DFT results

MgPb2Sn2S5 (11-20) surface (space group R3m), slab thickness = 6.0 Å; DFT (PBEsol); EA: 3.95 eV
AgCdInSe3 (010) surface (space group Cm), slab thickness = 8.5 Å; HSE12s; EA: 4.17 eV
Bi5SbS3Te6, sheet; r2SCAN meta-GGA (remark: doubtful); EA: 4.44 eV
MgAl2Se4 (space group R-3m), sheet, N = 2 layers; rVV10; EA: 4.13 eV
Li2SrAsH (100) surface (space group Cmcm), slab thickness = 4.2 Å; r2SCAN meta-GGA; EA: 1.80 eV
NaLi4NBr2 (11-20) surface (space group R-3m), slab thickness = 5.7 Å; HSE06 hybrid DFT; EA: 1.57 eV
LiCaBi (100) surface (space group Pnma), slab thickness = 15.4 Å; vdW-DF-C09; EA: 2.46 eV
BaPbF6 (11-20) surface (space group R-3), slab thickness = 7.4 Å; HSE06 hybrid DFT; EA: 5.19 eV
FrLiPo (space group P4/nmm), (100) surface, 15.4 Å film; HSE12s+SOC; EA: 2.25 eV
SrAuBiSe3 (010) surface (space group P21/m), slab thickness = 12.2 Å; r2SCAN meta-GGA; EA: 4.10 eV
Mg2ZnTe3 (space group Cc), (010) surface, 13.4 Å film; MVS; EA: 3.09 eV
PtTeSe4, sheet; DFT (PBEsol); EA: 4.45 eV
ZrOTe (space group P4/nmm), sheet, N = 2 layers; rVV10; EA: 4.68 eV
AlB2PAs2 (space group Imm2), (100) surface, 5.3 Å film; HSE12s; EA: 5.60 eV
zircon-type EuCrO4 (100) surface, slab thickness = 3.6 Å; HSE06 hybrid DFT; EA: 4.75 eV
Na4GaI5 (100) surface (space group C2/m), slab thickness = 13.1 Å; HISS; EA: 1.94 eV
AuAlS2 (110) surface (space group P2/c), slab thickness = 6.3 Å; optPBE-vdW; EA: 4.43 eV
Li4SeO5 (space group C2/c), (001) surface, 7.8 Å film; DFT-LDA; EA: 2.76 eV
melilite-type Be2Nd2SiO7 (100) surface, slab thickness = 3.7 Å; HISS; EA: 1.51 eV
In2SnSe (110) surface (space group I-42d), slab thickness = 9.0 Å; r2SCAN meta-GGA; EA: 3.86 eV
ZrSnS2Se2 (space group Pmn21), sheet, 2 layers; rVV10; EA: 6.21 eV
GeBiSbTe4 (space group C2/m), sheet, N = 2 layers; HSE06@PBE; EA: 4.02 eV
BaTa2O6 (11-20) surface (space group P-31m), slab thickness = 10.7 Å; GAM; EA: 2.98 eV
RbK2I3 (space group P-3m1), (11-20) surface, 12.6 Å film; HSE06 hybrid DFT; EA: 1.59 eV
Ga2AsSb (110) surface (space group Pmn21), slab thickness = 8.1 Å; EV93; EA: 3.61 eV
CuZnAs (11-20) surface (space group P63mc), slab thickness = 4.1 Å; HSE06 hybrid DFT; EA: 5.57 eV
Ba2CaMoO6 (space group C2/m), (010) surface, 11.7 Å film; DFT (PBEsol); EA: 2.92 eV
K2TlVSe4 (space group I-42m), (100) surface, 7.8 Å film; r2SCAN meta-GGA; EA: 4.07 eV
Cs2Te3 (110) surface (space group Cmc21), slab thickness = 13.7 Å; DFT (PBEsol); EA: 3.33 eV
InAlS3 (space group Cmc21), sheet, N = 3 layers; DFT-LDA; EA: 5.00 eV
BeTlSbCl6 (space group P3), sheet, 1 ML; EV93 (remark: doubtful); EA: 1.49 eV
YWN3 (010) surface (space group C2/m), slab thickness = 3.6 Å; r2SCAN meta-GGA; EA: 4.13 eV